Calculated properties

Task: estimate the DLPNO-CCSD(T)/CBS//B3LYP-D4 plus ωB97M-V/SMD solvation result for Si–O bond cleavage by aqueous HF2⁻ in the low-k organosilicate cluster model Si(CH3)(OH)2-OSiH3 (no further explicit waters, etchant at 1 mol/L, associative path) (remark: this method missed its lab check; the change with temperature is unreliable; with so few waters the barrier may be far off).
Answer: base-10 logarithm of the per-bond Eyring rate in s⁻¹ at 80 °C and an etchant concentration of 1 mol L⁻¹ 6.2